Calculated properties

Compound	Symmetry	Case	observed	Functional	Remark	Result
Ag2CdGeSeTe3	Cm, monoclinic	at 300 K	-	r2SCAN+rVV10	-	phononic part of the thermal conductivity 0.57 W/(m·K); phonon thermal conductivity of the isotopically pure crystal 0.57 W/(m·K); lattice contribution to the thermal conductivity with 100 nm grains 0.47 W/(m·K); lattice thermal diffusivity 0.43 mm²/s; isochoric heat capacity per unit volume 1.33 MJ/(m³ K); mode-heat-capacity-weighted average anharmonic linewidth as a percentage of frequency 7.0
Ag2CuTaTe4	P-42m, tetragonal	at 600 K	-	r2SCAN+rVV10	-	lattice thermal conductivity κL in the a direction 1.1 W/(m·K); κ_lat (b axis) 1.1 W/(m·K); c-axis phonon thermal conductivity kph 1.5 W/(m·K)
CeS3Sc	Pnma, orthorhombic	at 300 K	-	r2SCAN meta-GGA	-	phononic part of the thermal conductivity 2.3 W/(m·K); phonon thermal conductivity of the isotopically pure crystal 2.3 W/(m·K); lattice contribution to the thermal conductivity with 100 nm grains 1.7 W/(m·K); lattice thermal diffusivity 1.3 mm²/s; isochoric heat capacity per unit volume 1.69 MJ/(m³ K); mode-heat-capacity-weighted average anharmonic linewidth as a percentage of frequency 2.1
hexagonal La2O3	P-3m1	at 300 K	-	r2SCAN meta-GGA	-	phononic part of the thermal conductivity 3.9 W/(m·K); phonon thermal conductivity of the isotopically pure crystal 3.9 W/(m·K); lattice contribution to the thermal conductivity with 100 nm grains 3.1 W/(m·K); lattice thermal diffusivity 1.8 mm²/s; isochoric heat capacity per unit volume 2.18 MJ/(m³ K); mode-heat-capacity-weighted average anharmonic linewidth as a percentage of frequency 3.9
AlBa2Cu2F12	P-1, triclinic	at 300 K	-	r2SCAN meta-GGA	-	phononic part of the thermal conductivity 1.8 W/(m·K); phonon thermal conductivity of the isotopically pure crystal 1.8 W/(m·K); lattice contribution to the thermal conductivity with 100 nm grains 1.5 W/(m·K); lattice thermal diffusivity 0.67 mm²/s; isochoric heat capacity per unit volume 2.71 MJ/(m³ K); mode-heat-capacity-weighted average anharmonic linewidth as a percentage of frequency 3.6
Hf2O6Ti	P4_2/mnm, tetragonal	at 600 K	-	r2SCAN meta-GGA	-	lattice thermal conductivity κL in the a direction 3.4 W/(m·K); κ_lat (b axis) 3.4 W/(m·K); c-axis phonon thermal conductivity kph 3.9 W/(m·K)
HfS3Sn	Pnma, orthorhombic	at 300 K	-	r2SCAN+rVV10	-	phononic part of the thermal conductivity 2.1 W/(m·K); phonon thermal conductivity of the isotopically pure crystal 2.1 W/(m·K); lattice contribution to the thermal conductivity with 100 nm grains 1.5 W/(m·K); lattice thermal diffusivity 1.3 mm²/s; isochoric heat capacity per unit volume 1.61 MJ/(m³ K); mode-heat-capacity-weighted average anharmonic linewidth as a percentage of frequency 2.6
clinopyroxene CaGe2O6Zn	C2/c, monoclinic	at 600 K	-	r2SCAN meta-GGA	-	lattice thermal conductivity κL in the a direction 2.2 W/(m·K); κ_lat (b axis) 1.9 W/(m·K); c-axis phonon thermal conductivity kph 2.9 W/(m·K)
glaserite-type FeNa3O8P2	-	at 300 K	-	r2SCAN+U	-	lattice thermal conductivity κL in the a direction 2.1 W/(m·K); κ_lat (b axis) 1.9 W/(m·K); c-axis phonon thermal conductivity kph 1.6 W/(m·K)
Ca2LaO6Ru	P-1, triclinic	at 300 K	-	r2SCAN meta-GGA	-	phononic part of the thermal conductivity 2.7 W/(m·K); phonon thermal conductivity of the isotopically pure crystal 2.7 W/(m·K); lattice contribution to the thermal conductivity with 100 nm grains 2.0 W/(m·K); lattice thermal diffusivity 1.1 mm²/s; isochoric heat capacity per unit volume 2.51 MJ/(m³ K); mode-heat-capacity-weighted average anharmonic linewidth as a percentage of frequency 3.2
CuGaSe4Si	I-4, tetragonal	at 600 K	-	r2SCAN meta-GGA	-	phononic part of the thermal conductivity 3.3 W/(m·K); phonon thermal conductivity of the isotopically pure crystal 3.3 W/(m·K); lattice contribution to the thermal conductivity with 100 nm grains 2.0 W/(m·K); lattice thermal diffusivity 1.9 mm²/s; isochoric heat capacity per unit volume 1.74 MJ/(m³ K); mode-heat-capacity-weighted average anharmonic linewidth as a percentage of frequency 3.6
As4BeGe2Zn	I-4, tetragonal	at 600 K	-	r2SCAN meta-GGA	-	lattice thermal conductivity κL in the a direction 13 W/(m·K); κ_lat (b axis) 13 W/(m·K); c-axis phonon thermal conductivity kph 12 W/(m·K)
TaVO4	I41md	at 600 K	-	r2SCAN+U	-	lattice thermal conductivity κL in the a direction 5.4 W/(m·K); κ_lat (b axis) 5.4 W/(m·K); c-axis phonon thermal conductivity kph 5.2 W/(m·K)
Ir2S3	R-3c, rhombohedral	at 600 K	-	r2SCAN meta-GGA	-	lattice thermal conductivity κL in the a direction 14 W/(m·K); κ_lat (b axis) 14 W/(m·K); c-axis phonon thermal conductivity kph 15 W/(m·K)
MgCdSi2P4	I-4	at 300 K	-	r2SCAN meta-GGA	-	lattice thermal conductivity κL in the a direction 14 W/(m·K); κ_lat (b axis) 14 W/(m·K); c-axis phonon thermal conductivity kph 13 W/(m·K)
WGe2	I4/mmm	at 600 K	-	r2SCAN meta-GGA	metallic, and in good metals electrons carry most of the heat; by r2SCAN, their part is 27 W/(m K) at 300 K; the lattice part leaves out scattering by electrons, so may be too high	lattice thermal conductivity κL in the a direction 7.6 W/(m·K); κ_lat (b axis) 7.6 W/(m·K); c-axis phonon thermal conductivity kph 8.9 W/(m·K)
Ga2V2O7	C2/c	at 300 K	-	r2SCAN+U	-	lattice thermal conductivity κL in the a direction 3.3 W/(m·K); κ_lat (b axis) 3.1 W/(m·K); c-axis phonon thermal conductivity kph 3.3 W/(m·K)
Ca2O8Pd3	R-3m, rhombohedral	at 600 K	-	r2SCAN meta-GGA	-	phononic part of the thermal conductivity 12 W/(m·K); phonon thermal conductivity of the isotopically pure crystal 12 W/(m·K); lattice contribution to the thermal conductivity with 100 nm grains 8.0 W/(m·K); lattice thermal diffusivity 4.1 mm²/s; isochoric heat capacity per unit volume 2.97 MJ/(m³ K); mode-heat-capacity-weighted average anharmonic linewidth as a percentage of frequency 1.3
BaIn6O12Sr2	P-6, hexagonal	at 600 K	-	r2SCAN meta-GGA	-	lattice thermal conductivity κL in the a direction 2.0 W/(m·K); κ_lat (b axis) 2.0 W/(m·K); c-axis phonon thermal conductivity kph 3.9 W/(m·K)
Nb3S6Y	P6_3/mcm, hexagonal	at 300 K	-	r2SCAN meta-GGA	-	phononic part of the thermal conductivity 12 W/(m·K); phonon thermal conductivity of the isotopically pure crystal 12 W/(m·K); lattice contribution to the thermal conductivity with 100 nm grains 6.4 W/(m·K); lattice thermal diffusivity 6.6 mm²/s; isochoric heat capacity per unit volume 1.78 MJ/(m³ K); mode-heat-capacity-weighted average anharmonic linewidth as a percentage of frequency 0.46
O2Se2SnSr2	C2/m, monoclinic	at 300 K	-	r2SCAN meta-GGA	-	lattice thermal conductivity κL in the a direction 3.7 W/(m·K); κ_lat (b axis) 4.3 W/(m·K); c-axis phonon thermal conductivity kph 2.9 W/(m·K)
La2S6ScY	P2_1/c, monoclinic	at 300 K	-	r2SCAN meta-GGA	-	lattice thermal conductivity κL in the a direction 1.5 W/(m·K); κ_lat (b axis) 1.9 W/(m·K); c-axis phonon thermal conductivity kph 1.6 W/(m·K)
C40 CrSi2	-	at 300 K	thermal conductivity 10.2 W/(m K) (300 K, bulk sample)	r2SCAN meta-GGA	-	phononic part of the thermal conductivity 28 W/(m·K); phonon thermal conductivity of the isotopically pure crystal 30 W/(m·K); lattice contribution to the thermal conductivity with 100 nm grains 18 W/(m·K); lattice thermal diffusivity 9.8 mm²/s; isochoric heat capacity per unit volume 2.88 MJ/(m³ K); mode-heat-capacity-weighted average anharmonic linewidth as a percentage of frequency 0.33
AgSrTe3Y	P2_1/m, monoclinic	at 300 K	-	r2SCAN+rVV10	-	lattice thermal conductivity κL in the a direction 1.2 W/(m·K); κ_lat (b axis) 2.0 W/(m·K); c-axis phonon thermal conductivity kph 0.89 W/(m·K)
BaCoOS	Cmcm, orthorhombic	at 600 K	-	r2SCAN meta-GGA	-	phononic part of the thermal conductivity 1.8 W/(m·K); phonon thermal conductivity of the isotopically pure crystal 1.8 W/(m·K); lattice contribution to the thermal conductivity with 100 nm grains 1.4 W/(m·K); lattice thermal diffusivity 0.84 mm²/s; isochoric heat capacity per unit volume 2.10 MJ/(m³ K); mode-heat-capacity-weighted average anharmonic linewidth as a percentage of frequency 6.6
MnO6SbV	Pbcn, orthorhombic	at 300 K	-	r2SCAN+U	-	phononic part of the thermal conductivity 7.6 W/(m·K); phonon thermal conductivity of the isotopically pure crystal 7.6 W/(m·K); lattice contribution to the thermal conductivity with 100 nm grains 5.1 W/(m·K); lattice thermal diffusivity 2.8 mm²/s; isochoric heat capacity per unit volume 2.75 MJ/(m³ K); mode-heat-capacity-weighted average anharmonic linewidth as a percentage of frequency 1.3
corundum-type In2S3	-	at 600 K	-	r2SCAN meta-GGA	-	lattice thermal conductivity κL in the a direction 1.8 W/(m·K); κ_lat (b axis) 1.8 W/(m·K); c-axis phonon thermal conductivity kph 2.2 W/(m·K)
LuScO3	P63cm	at 600 K	-	r2SCAN meta-GGA	-	lattice thermal conductivity κL in the a direction 5.0 W/(m·K); κ_lat (b axis) 5.0 W/(m·K); c-axis phonon thermal conductivity kph 4.3 W/(m·K)
Ca2TaMoO6	P21/c	at 600 K	-	r2SCAN+U	-	phononic part of the thermal conductivity 3.4 W/(m·K); phonon thermal conductivity of the isotopically pure crystal 3.4 W/(m·K); lattice contribution to the thermal conductivity with 100 nm grains 2.8 W/(m·K); lattice thermal diffusivity 1.1 mm²/s; isochoric heat capacity per unit volume 3.16 MJ/(m³ K); mode-heat-capacity-weighted average anharmonic linewidth as a percentage of frequency 4.5
Ba2H2Se	P-3m1, trigonal	at 300 K	-	r2SCAN+rVV10	-	phononic part of the thermal conductivity 8.5 W/(m·K); phonon thermal conductivity of the isotopically pure crystal 8.6 W/(m·K); lattice contribution to the thermal conductivity with 100 nm grains 5.1 W/(m·K); lattice thermal diffusivity 7.2 mm²/s; isochoric heat capacity per unit volume 1.18 MJ/(m³ K); mode-heat-capacity-weighted average anharmonic linewidth as a percentage of frequency 2.2
scheelite LuO4V	-	at 600 K	-	r2SCAN meta-GGA	-	lattice thermal conductivity κL in the a direction 3.6 W/(m·K); κ_lat (b axis) 3.6 W/(m·K); c-axis phonon thermal conductivity kph 3.0 W/(m·K)
CaGaMnO5Sr	C2, monoclinic	at 600 K	-	r2SCAN+U	-	lattice thermal conductivity κL in the a direction 2.0 W/(m·K); κ_lat (b axis) 2.4 W/(m·K); c-axis phonon thermal conductivity kph 2.2 W/(m·K)